Ru₅NiNb₄ (space group C2/m) was studied in r2SCAN meta-GGA, where its ⟨V_Bader⟩(Nb) equals 12.8 Å³, its ⟨V_Bader⟩(Ni) equals 13.3 Å³ and its ⟨V_Bader⟩(Ru) equals 17.4 Å³.